compound	system	method	remark	result
methylated amorphous SiO2 with 2.8 × 10¹⁴ Si-CH3/cm² and 1.4 × 10¹⁴ OH/cm² (SiOCH model)	reaction O-H* + MoO2Br2 → O-MoOBr2(OH)*, 1.45 nm² cell	rev-vdW-DF2//r2SCAN+rVV10	r2SCAN+rVV10 missed its lab check on barriers; one patch of a glass that a learned potential made; the slab may have a lower form	activation barrier (from the adsorbed state) 1.05 eV; transition-state energy (relative to the separated reactants) 0.43 eV
bare Cu(111) surface	reaction EtOH → OEt* + H* (by O-H scission; EtOH = ethanol), 0.88 nm² cell	RPBE//r2SCAN+rVV10	r2SCAN+rVV10 missed its lab check on barriers	activation barrier (from the adsorbed state) 1.33 eV; transition-state energy (relative to the separated reactants) 1.54 eV
Cl-covered Si(001)-2×1	reaction P(SiH3)3(g) + Cl* → P(SiH3)2* + SiH3Cl(g) (exchange with a surface group; the two bonds swap partners) at a surface Ge atom next to Ge, 2.36 nm² cell	r2SCAN+rVV10	not checked against measurements	activation barrier (from the adsorbed state) 0.97 eV; transition-state energy (relative to the separated reactants) 0.66 eV; reverse barrier (from the adsorbed products) 0.63 eV
bare Al(111)	etch step CCl4(g) → CCl3 (near the surface, with no covalent bond to it) + Cl (on 1 Al) (CCl4 breaking its C-Cl bond), 1.10 nm² cell	rev-vdW-DF2//r2SCAN+rVV10	not checked against measurements; the path was followed in a higher electronic state	activation barrier (from the adsorbed state) 0.03 eV; transition-state energy (relative to the separated reactants) -0.34 eV; reverse barrier 0.62 eV; overall barrier (largest rise from any state to a later one) 0.03 eV
amorphous HfO2 with 6.7 OH per 100 Å² of surface	reaction O-H* + ZrCl4 → O-ZrCl3* + HCl, 1.19 nm² cell	optB88-vdW//r2SCAN+rVV10	r2SCAN+rVV10 missed its lab check on barriers; includes a surface proton's move; one patch of a glass that a learned potential made	activation barrier (from the adsorbed state) 0.97 eV
hydroxylated monoclinic ZrO2 (-111) surface with a bridging OH density of 4.5 nm⁻²	reaction O-H* + Hf(OtBu)4 → O-Hf(OtBu)3* + tBuOH (Hf(OtBu)4 = tetrakis(tert-butoxo)hafnium), 1.33 nm² cell	ωB97M-V//r2SCAN+rVV10	r2SCAN+rVV10 missed its lab check on barriers; includes a rearrangement of the surface	activation barrier (from the adsorbed state) 0.65 eV
amorphous hydrogenated silicon carbonitride (a-SiCN:H) containing 39 at.% hydrogen (Si36N22C28H54 model)	reaction Si-C + H2O → Si-OH + H-C of one molecule with one Si-C bond, at the bond with the lowest transition state found	r2SCAN+rVV10	barely checked against measurements; the glass is a bond-switching model; probably about 0.2 eV too low, to judge by coupled cluster on molecules	activation barrier (from the molecule's lowest state beside the bond) 0.93 eV
NiAl(110) with 1.1 fluorine atoms per square nanometre on the terrace	etch step *AlF2 + *F → AlF3(g) (the Al is an adatom, and takes F from the terrace), 0.92 nm² cell	r2SCAN+rVV10	not checked against measurements; another form of the site takes a further ligand with no barrier	activation barrier 0.06 eV; reverse barrier (from the adsorbed products) 0.21 eV; overall barrier (largest rise from any state to a later one, desorption included) 1.49 eV